Simulation summary

Calculations on Cl-precovered Ru(0001) (5.9 Cl per nm²) with adsorbed Si2H6 (surface cell area 1.02 nm²) with optB88-vdW//rev-vdW-DF2 (remark: the same calculation in rev-vdW-DF2 missed its lab check on clean surfaces; an adsorbate has partly split; it may split as it lands) yield an adsorption energy (negative if bound) of -2.54 eV.

With rev-vdW-DF2, we obtain for O-precovered Mo(110) (10.7 O per nm²) with adsorbed MoBr4 (surface cell area 1.12 nm²) (remark: this method missed its lab check on clean surfaces; a bond is so stretched that an adsorbate may be little more than its pieces; the layer rearranges into a higher form than its reference, and a lower one may exist; it may split as it lands; the layer has a lower arrangement that the search missed) an adsorption energy (negative if bound) of -3.15 eV.

With r2SCAN+rVV10//rev-vdW-DF2, we obtain for B-precovered Rh(211) (11.2 B per nm²) with adsorbed RhCl(PF3)2 (surface cell area 1.78 nm²) (remark: the same calculation in rev-vdW-DF2 missed its lab check on clean surfaces; the surface itself rearranges; a bond is so stretched that an adsorbate may be little more than its pieces; it may split as it lands; the slab's lower magnetic state isn't used) an adsorption energy (negative if bound) of -4.59 eV.